Simulation summary

CaNiF6 in R-3, no. 148 / r2SCAN+U / average on-site harmonic force constant for calcium 121 N/m / average on-site harmonic force constant for nickel 778 N/m / average on-site harmonic force constant for fluorine 159 N/m